First-principles data

one-shot HSE06 on r2SCAN+rVV10 orbitals and geometries gives a substrate-free HfO₂ film 6 cation layers thick, cut parallel to the (100) plane of the antipolar Pbca crystal (indexing cell 10.0 Å × 5.2 Å × 5.0 Å, HCl uptake of 1 per 26 Å² per side) (remark: not checked against measurements) an E_surf (mean of both faces, relative to the crystal and free HCl at 0 K) of 0.8 J m⁻², an energy measured from the monoclinic (P21/c) bulk and a reservoir of free HCl at 0 K of 272.9 meV per cation, a polymorph energy of the bulk from which the slab was cut, measured from the monoclinic (P21/c) bulk of 56.9 meV per cation and an energy of adsorption on the initially bare film, per HCl (negative when energetically favoured) of -1.917 eV.

one-shot HSE06 on r2SCAN+rVV10 orbitals and geometries gives a freestanding Hf₀.₅Zr₀.₅O₂ membrane with (110) faces and 8 cation layers, derived from the polar oIII polymorph (Pca2_1) (polar axis: c, ordering: alternate Hf and Zr planes, adsorbate loading per face: 2 H₂O per 37 Å²) (remark: the same calculation in r2SCAN+rVV10 missed its lab check) an E_surf (mean of both faces, relative to the crystal and free H2O at 0 K) of 0.1 J m⁻² and an energy of adsorption on the initially bare film, per H₂O (negative when energetically favoured) of -1.741 eV.